{"compound": "N₂H₄* + Br* → NH₂NH* + HBr* step on the (321) surface of Mo", "method": "RPBE//rev-vdW-DF2", "remark": "a lower path, on which other bonds change too, may exist", "E_TS − E_IS, with the reactants adsorbed separately as the initial state [eV]": 2.16}
{"compound": "elementary step *RhCl(PF₃)₂ + *SiCl₃ → *Rh(PF₃)₂ + *SiCl₄ on the Si-terminated RhSi(011) surface (MnP structure, b < a < c)", "method": "optB88-vdW//rev-vdW-DF2", "remark": "the same calculation in rev-vdW-DF2 missed its lab check; further bonds break past the saddle", "E_TS − E_IS, with the reactants adsorbed separately as the initial state [eV]": 1.12}
{"compound": "CH₂C(CH)CH₂O* + O* → CH₂C(C)CH₂O* + OH* step on the (10-15) surface of Ru", "method": "r²SCAN+rVV10//rev-vdW-DF2", "remark": "the same calculation in rev-vdW-DF2 missed its lab check", "E_TS − E_IS, with the reactants adsorbed separately as the initial state [eV]": 1.25}
{"compound": "the reaction AlH(CH3)2Cl* + TiCl3* → Ti(CH3)Cl3* + AlH(CH3)Cl* on Al-terminated γ-TiAl(110)", "method": "rev-vdW-DF2", "remark": "this method missed its lab check; a bond is so stretched that an adsorbate may be little more than its pieces", "E_TS − E_IS, with the reactants adsorbed separately as the initial state [eV]": 0.60}